The reaction O-H* + MoO2Cl2 → O-MoO2Cl* + HCl at a full inhibitor layer of (dimethylamino)trimethylsilane (bound by SiMe3(NMe2) + H* → SiC3H9* + C2H7N; 2.5 per nm²) on a-HfO2 with an OH site density of 6.7 sites/nm² (lateral cell area: 1.19 nm²) was studied in r2SCAN+rVV10 (remark: an unconfirmed saddle; one patch of a glass that a learned potential made), where its length of the reacting H–Cl bond in the transition-state structure equals 1.30 angstrom, its length of the reacting Mo–O bond in the transition-state structure equals 1.89 angstrom, its length of the reacting O–H bond in the transition-state structure equals 2.22 angstrom and its length of the reacting Mo–Cl bond in the transition-state structure equals 4.54 angstrom.

The reaction O-H* + MoOCl4 → O-MoOCl3* + HCl at a full inhibitor layer of (dimethylamino)trimethylsilane (bound by SiMe3(NMe2) + H* → SiC3H9* + C2H7N; 2.7 per nm²) on a-Al2O3 with an OH site density of 7.2 sites/nm² (lateral cell area: 1.11 nm²) was studied in r2SCAN+rVV10 (remark: one patch of a glass that a learned potential made; the slab has a lower form), where its length of the reacting H–Cl bond in the transition-state structure equals 1.31 angstrom, its length of the reacting Mo–O bond in the transition-state structure equals 1.84 angstrom, its length of the reacting O–H bond in the transition-state structure equals 1.95 angstrom and its length of the reacting Mo–Cl bond in the transition-state structure equals 3.37 angstrom.

Within r2SCAN+rVV10, the reaction O-H* + HfCl4 → O-HfCl3* + HCl at a full inhibitor layer of trimethoxy(propyl)silane (bound by Si(nPr)(OMe)3 + H* → SiC5H13O2* + CH4O; 2.8 per nm²) on a-SiO2 with an OH site density of 4.1 sites/nm² (lateral cell area: 1.45 nm²) (remark: an unconfirmed saddle; one patch of a glass that a learned potential made; the slab has a lower form) is found to have a length of the reacting H–Cl bond in the transition-state structure of 1.70 angstrom, a length of the reacting Hf–O bond in the transition-state structure of 2.22 angstrom, a length of the reacting O–H bond in the transition-state structure of 1.07 angstrom and a length of the reacting Hf–Cl bond in the transition-state structure of 3.31 angstrom.

The reaction O-H* + HfCl4 → O-HfCl3* + HCl at a full inhibitor layer of butanethiol (bound by BuSH + OH* → C4H9S* + H2O; 5.6 per nm²), less one molecule per cell, on Cu2O(100) with a bridging OH density of 5.6 nm⁻², as a model of the native oxide on Cu (lateral cell area: 1.43 nm²) was studied in r2SCAN+rVV10, where its length of the reacting H–Cl bond in the transition-state structure equals 1.31 angstrom, its length of the reacting Hf–O bond in the transition-state structure equals 1.94 angstrom, its length of the reacting O–H bond in the transition-state structure equals 1.90 angstrom and its length of the reacting Hf–Cl bond in the transition-state structure equals 3.32 angstrom.

Within r2SCAN+rVV10, the reaction [C6H5N]H* + HfCl4 → [C6H5N]HfCl3* + HCl at a full inhibitor layer of aniline (bound by aniline + OH* → C6H6N* + H2O; 3.9 per nm²) on a-Ta2O5 with an OH site density of 4.7 sites/nm² (lateral cell area: 1.27 nm²) (remark: one patch of a glass that a learned potential made; the slab has a lower form) is found to have a length of the reacting H–Cl bond in the transition-state structure of 1.33 angstrom, a length of the reacting Hf–N bond in the transition-state structure of 2.10 angstrom, a length of the reacting N–H bond in the transition-state structure of 1.96 angstrom and a length of the reacting Hf–Cl bond in the transition-state structure of 2.71 angstrom.

The reaction O-H* + MoCl5 → O-MoCl4* + HCl at a full inhibitor layer of butanethiol (bound by BuSH + OH* → C4H9S* + H2O; 2.7 per nm²) on a-TiO2 with an OH site density of 4.1 sites/nm² (lateral cell area: 1.46 nm²) was studied in r2SCAN+rVV10 (remark: an unconfirmed saddle; one patch of a glass that a learned potential made), where its length of the reacting H–Cl bond in the transition-state structure equals 1.43 angstrom, its length of the reacting Mo–O bond in the transition-state structure equals 2.11 angstrom, its length of the reacting O–H bond in the transition-state structure equals 1.47 angstrom and its length of the reacting Mo–Cl bond in the transition-state structure equals 3.73 angstrom.

Within r2SCAN+rVV10, the reaction N-H* + HfCp2Cl2 → N-Hf(C5H5)2Cl* + HCl (HfCp2Cl2 = dichlorobis(cyclopentadienyl)hafnium) at a full inhibitor layer of acetic acid (bound by AcOH + NH2* → C2H3O2* + NH3; 4.3 per nm²) on amorphous Si3N4 with 4.3 NH2 and 4.3 NH per nm² (1.16 nm² cell) (remark: a spectator ligand has slipped on or left its metal; one patch of a glass that a learned potential made; the slab has a lower form) is found to have a length of the reacting H–Cl bond in the transition-state structure of 1.44 angstrom, a length of the reacting Hf–N bond in the transition-state structure of 2.16 angstrom, a length of the reacting N–H bond in the transition-state structure of 1.53 angstrom and a length of the reacting Hf–Cl bond in the transition-state structure of 3.58 angstrom.